Calculated properties

* Hf2RhAu3 (P4mm): PET-OMat-S (machine-learned potential) shear modulus (Hill average) 47.77 GPa, Young's modulus (Hill average) 130.5 GPa, elastic constant C11 186.5 GPa, elastic constant C12 168.0 GPa, elastic constant C13 121.6 GPa, elastic constant C33 270.6 GPa
* Cu2SiS3 (Imm2): PET-OMat-S (machine-learned potential) shear modulus (Hill average) 34.68 GPa, Young's modulus (Hill average) 90.75 GPa, Poisson's ratio (Hill average) 0.308, longitudinal speed of sound in a polycrystal 5.663 km/s, transverse speed of sound in a polycrystal 2.981 km/s, elastic Debye temperature 379.9 K
* La4PdPtN4 (Cmmm): GGA-PBEsol shear modulus (Hill average) 57.10 GPa, Young's modulus (Hill average) 148.7 GPa, highest zone-centre vibration of the computed cell 559.4 cm⁻¹, energy of mixing from La2PtN2 and La2PdN2 in the I4/mmm structure -1.005 meV/atom, Poisson's ratio (Hill average) 0.302, longitudinal speed of sound in a polycrystal 4.795 km/s
* Sr2NF (Fd-3m): GGA-PBEsol shear modulus (Hill average) 37.98 GPa, Young's modulus (Hill average) 94.58 GPa, elastic constant C11 107.9 GPa, elastic constant C12 38.78 GPa, elastic constant C44 40.47 GPa
* Sr2Pd4InGa (C2/c): PET-OMat-S (machine-learned potential) shear modulus (Hill average) 21.33 GPa, Young's modulus (Hill average) 55.76 GPa, highest zone-centre vibration of the computed cell 208.4 cm⁻¹, energy of mixing from SrPd2In and SrPd2Ga in the Pmmn structure 2.068 meV/atom, Poisson's ratio (Hill average) 0.307, longitudinal speed of sound in a polycrystal 3.331 km/s
* CsKRb2Ca4As4 (I4mm): PET-OMAD-S (machine-learned potential) shear modulus (Hill average) 10.47 GPa, Young's modulus (Hill average) 27.11 GPa, highest zone-centre vibration of the computed cell 246.1 cm⁻¹, energy of mixing from CsRbCa2As2 and KRbCa2As2 in the P4mm structure 0.661 meV/atom, Poisson's ratio (Hill average) 0.294, longitudinal speed of sound in a polycrystal 3.322 km/s
* Mg2Cd2S3Se (Pmmm): SOGGA11 shear modulus (Hill average) 41.77 GPa, Young's modulus (Hill average) 106.4 GPa, Poisson's ratio (Hill average) 0.273, longitudinal speed of sound in a polycrystal 5.345 km/s, transverse speed of sound in a polycrystal 2.986 km/s, elastic Debye temperature 365.4 K
* Ge3Si4C3 (Cm): PET-MAD-S 1.6 (machine-learned potential) shear modulus (Hill average) 90.83 GPa, Young's modulus (Hill average) 221.9 GPa, highest zone-centre vibration of the computed cell 774.6 cm⁻¹, Poisson's ratio (Hill average) 0.221, Vickers hardness (empirical estimate) 13.72 GPa, longitudinal speed of sound in a polycrystal 7.696 km/s
* TiVRuSn (F-43m): MACE-MPA-0 (machine-learned potential) shear modulus (Hill average) 58.05 GPa, Young's modulus (Hill average) 156.6 GPa, elastic constant C11 238.6 GPa, elastic constant C12 139.5 GPa, elastic constant C44 64.50 GPa, Poisson's ratio (Hill average) 0.349
* Cd2HgSSe2 (I-4m2): Stillinger-Weber (force field) shear modulus (Hill average) 29.19 GPa, Young's modulus (Hill average) 74.47 GPa, elastic constant C11 97.02 GPa, elastic constant C12 28.97 GPa, elastic constant C13 39.72 GPa, elastic constant C33 86.97 GPa
* Zr2PdPt3Si4 (C222): MACE-MPA-0 (machine-learned potential) shear modulus (Hill average) 53.27 GPa, Young's modulus (Hill average) 145.4 GPa, highest zone-centre vibration of the computed cell 478.3 cm⁻¹, Poisson's ratio (Hill average) 0.365, longitudinal speed of sound in a polycrystal 4.934 km/s, transverse speed of sound in a polycrystal 2.274 km/s
* Y3IrAg2 (P-3m1): PET-OMat-S (machine-learned potential) shear modulus (Hill average) 32.26 GPa, Young's modulus (Hill average) 85.73 GPa, elastic constant C11 128.4 GPa, elastic constant C12 69.52 GPa, elastic constant C13 54.80 GPa, elastic constant C33 135.0 GPa
* Cr4Co3IrC2 (Cm): SevenNet-l3i5 (machine-learned potential) shear modulus (Hill average) 65.66 GPa, Young's modulus (Hill average) 179.6 GPa, highest zone-centre vibration of the computed cell 718.7 cm⁻¹, energy of mixing from Cr2Ir2C and Cr2Co2C in the R-3m structure -1.874 meV/atom, Poisson's ratio (Hill average) 0.368, longitudinal speed of sound in a polycrystal 5.769 km/s
* CoNiPtCu4 (C2/c): MACE-MPA-0 (machine-learned potential) shear modulus (Hill average) 58.27 GPa, Young's modulus (Hill average) 155.8 GPa, highest zone-centre vibration of the computed cell 237.7 cm⁻¹, energy of mixing from CoPt2Cu4 and CoNi2Cu4 in the Immm structure -4.528 meV/atom, Poisson's ratio (Hill average) 0.337, longitudinal speed of sound in a polycrystal 4.655 km/s
* LaY3O6 (Cm): PET-MAD-S 1.6 (machine-learned potential) shear modulus (Hill average) 44.56 GPa, Young's modulus (Hill average) 118.2 GPa, energy of mixing from La2O3 and Y2O3 in the P-3m1 structure 21.03 meV/atom, Poisson's ratio (Hill average) 0.326, longitudinal speed of sound in a polycrystal 5.458 km/s, transverse speed of sound in a polycrystal 2.772 km/s
* Ir6Rh6TiAl3 (Fmm2): PET-OMAD-S (machine-learned potential) shear modulus (Hill average) 124.4 GPa, Young's modulus (Hill average) 321.6 GPa, highest zone-centre vibration of the computed cell 301.3 cm⁻¹, energy of mixing from Ir3Rh3Al2 and Ir3Rh3Ti2 in the Pmmm structure -7.454 meV/atom, Poisson's ratio (Hill average) 0.292, longitudinal speed of sound in a polycrystal 5.434 km/s
* ScCoPt2 (P4/mmm): MACE-MPA-0 (machine-learned potential) shear modulus (Hill average) 84.29 GPa, Young's modulus (Hill average) 220.0 GPa, elastic constant C11 264.7 GPa, elastic constant C12 150.5 GPa, elastic constant C13 149.9 GPa, elastic constant C33 262.7 GPa
* ZnIr2Pd5 (Imma): PET-MAD-S 1.6 (machine-learned potential) shear modulus (Hill average) 67.23 GPa, Young's modulus (Hill average) 180.7 GPa, highest zone-centre vibration of the computed cell 220.9 cm⁻¹, Poisson's ratio (Hill average) 0.344, longitudinal speed of sound in a polycrystal 4.471 km/s, transverse speed of sound in a polycrystal 2.181 km/s
* Ru3RhCo3 (R3m): PET-OMat-S (machine-learned potential) shear modulus (Hill average) 131.5 GPa, Young's modulus (Hill average) 330.1 GPa, elastic constant C11 440.3 GPa, elastic constant C12 147.8 GPa, elastic constant C13 104.1 GPa, elastic constant C33 431.8 GPa
* PtIn4 (P4/nbm): PET-OMat-S (machine-learned potential) shear modulus (Hill average) 11.08 GPa, Young's modulus (Hill average) 31.07 GPa, elastic constant C11 79.17 GPa, elastic constant C12 39.56 GPa, elastic constant C13 42.36 GPa, elastic constant C33 67.22 GPa
* Ta2SbO7F (Cmmm): SevenNet-0+D3(BJ) (machine-learned potential) shear modulus (Hill average) 109.1 GPa, Young's modulus (Hill average) 280.2 GPa, highest zone-centre vibration of the computed cell 828.5 cm⁻¹, Poisson's ratio (Hill average) 0.284, longitudinal speed of sound in a polycrystal 6.923 km/s, transverse speed of sound in a polycrystal 3.801 km/s
* Hf2GeN (P6_3/mmc): PET-MAD-S 1.6 (machine-learned potential) shear modulus (Hill average) 108.9 GPa, Young's modulus (Hill average) 272.5 GPa, elastic constant C11 289.3 GPa, elastic constant C12 132.7 GPa, elastic constant C13 116.1 GPa, elastic constant C33 332.7 GPa
* InGa4P2Sb3 (R3m): MACE-MPA-0 (machine-learned potential) shear modulus (Hill average) 26.39 GPa, Young's modulus (Hill average) 68.17 GPa, elastic constant C11 94.60 GPa, elastic constant C12 36.81 GPa, elastic constant C13 30.20 GPa, elastic constant C33 107.8 GPa
* Ta2Ru3Al (P4/mmm): MACE-MPA-0 (machine-learned potential) shear modulus (Hill average) 93.41 GPa, Young's modulus (Hill average) 250.2 GPa, elastic constant C11 345.3 GPa, elastic constant C12 204.1 GPa, elastic constant C13 212.8 GPa, elastic constant C33 390.7 GPa
* FeCo5Ni2 (I4/mmm): MACE-MPA-0 (machine-learned potential) shear modulus (Hill average) 88.14 GPa, Young's modulus (Hill average) 228.2 GPa, elastic constant C11 252.8 GPa, elastic constant C12 166.1 GPa, elastic constant C13 144.5 GPa, elastic constant C33 252.4 GPa
* Pb5Se5S (C2/m): PET-MAD-S 1.6 (machine-learned potential) shear modulus (Hill average) 17.96 GPa, Young's modulus (Hill average) 46.81 GPa, highest zone-centre vibration of the computed cell 160.1 cm⁻¹, Poisson's ratio (Hill average) 0.303, longitudinal speed of sound in a polycrystal 2.934 km/s, transverse speed of sound in a polycrystal 1.558 km/s
* Pt3SeS5 (Cm): PET-OMat-S+D3(BJ) (machine-learned potential) (remark: doubtful: it relaxed to a cell whose proportions differ from the given one's by over 8%) shear modulus (Hill average) 47.64 GPa, Young's modulus (Hill average) 114.5 GPa, Poisson's ratio (Hill average) 0.202
* Au3Ag4 (C2/m): PET-OMat-S (machine-learned potential) shear modulus (Hill average) 16.09 GPa, Young's modulus (Hill average) 45.86 GPa, Poisson's ratio (Hill average) 0.425, longitudinal speed of sound in a polycrystal 3.050 km/s, transverse speed of sound in a polycrystal 1.100 km/s, elastic Debye temperature 141.3 K
* PdPtSn2S8 (P-1): rev-vdW-DF2 shear modulus (Hill average) 26.57 GPa, Young's modulus (Hill average) 66.47 GPa, energy of mixing from PdSnS4 and PtSnS4 in the C2/m structure 0.112 meV/atom, Poisson's ratio (Hill average) 0.251, hole mass (harmonic mean over directions) 0.509 m_e
* HfZrCoSi2 (C2/m): PET-OMat-S (machine-learned potential) shear modulus (Hill average) 97.56 GPa, Young's modulus (Hill average) 242.9 GPa, Poisson's ratio (Hill average) 0.245, longitudinal speed of sound in a polycrystal 5.976 km/s, transverse speed of sound in a polycrystal 3.474 km/s, elastic Debye temperature 457.2 K
* In4Ga4As3Sb5 (Cm): PET-OMat-S (machine-learned potential) shear modulus (Hill average) 24.87 GPa, Young's modulus (Hill average) 62.78 GPa, Poisson's ratio (Hill average) 0.262, Vickers hardness (empirical estimate) 3.755 GPa
* KNa2Au3C6 (C2/m): PET-OMat-S (machine-learned potential) shear modulus (Hill average) 19.16 GPa, Young's modulus (Hill average) 49.59 GPa, highest zone-centre vibration of the computed cell 1991 cm⁻¹, energy of mixing from NaAuC2 and KAuC2 in the P4/mmm structure 12.93 meV/atom, Poisson's ratio (Hill average) 0.294, longitudinal speed of sound in a polycrystal 3.664 km/s